First-principles data

According to r2SCAN on HSE06 geometries, Y incorporated on the La sublattice adjacent to Y incorporated on the La sublattice (Y_{La}–Y_{La}) in A-type La2O3 (charge -1, spin 1/2, about C1 symmetry, nucleus: La with 7 O at 2.36 to 2.89 Å, 3.73 Å from the atom with the most spin) (remark: the defect's images may have set the spin's place; the isotropic part lacks core polarization) has an isotropic hyperfine constant a_iso of ¹³⁹La of -13.2 MHz and an anisotropic ¹³⁹La hyperfine coupling constant b (A∥ = a + 2b) of 3.08 MHz.